crystal & symmetry & system & functional & remark & ΔH$_{f}$ [eV/atom] & experiment \\
\hline
In$_{6}$Ga$_{6}$P$_{9}$Sb$_{2}$As & Pm, #6 & - & PET-OMat-S (machine-learned potential) & - & -0.24 & - \\
In$_{3}$Ga$_{3}$Se$_{5}$Te & Cm, #8 & 2D slab, 1 layer & MACE-MPA-0+D3(BJ) (machine-learned potential) & - & -0.44 & - \\
Cs$_{2}$NaTaS$_{4}$ & Fddd, #70 & - & MACE-MPA-0 (machine-learned potential) & - & -1.26 & - \\
Li3Au2F5 & Immm & - & PBE & doubtful: it includes the strain energy of another functional's geometry & -2.10 & - \\
GeBiSbTe4 & R3m & sheet, 1 layer & r²SCAN+rVV10 & - & -0.11 & - \\
Sc2Ge2Se2S3 & P3m1 & - & rev-vdW-DF2 & - & -1.16 & - \\
CoCrSi$_{2}$ & P2$_{1}$, #4 & - & MACE-MPA-0 (machine-learned potential) & - & -0.42 & - \\
orthorhombic palladium disulfide & Pbca, #61 & - & r²SCAN+rVV10 & - & -0.42 & formation enthalpy = -0.281 eV/atom (298 K) \\
NaTl-type LiZn & - & - & PBEsol & - & -0.19 & - \\
Ta6CN5 & Amm2 & - & PBE & - & -1.05 & - \\
YSc$_{2}$Al$_{3}$N$_{6}$ & P2/m, #10 & - & PBEsol & - & -1.44 & - \\
CuInW2O8 & C2/c & - & LDA & doubtful: it includes the strain energy of another functional's geometry & -2.14 & - \\
Al$_{3}$Zn & P6$_{3}$/mmc, #194 & - & SevenNet-0 (machine-learned potential) & - & 0.02 & - \\
ordered In$_{0.2}$Ga$_{0.8}$As & I$\bar{4}$, #82 & - & SCAN & doubtful: it includes the strain energy of another functional's geometry & -0.36 & - \\
Co$_{2}$ZnGe & Fm$\bar{3}$m, #225 & - & MACE-MPA-0 (machine-learned potential) & - & -0.14 & - \\
ScNbN$_{2}$Br$_{2}$ & Pmm2, #25 & 2D slab, 1 layer & PBE+D3(BJ) & - & -1.45 & - \\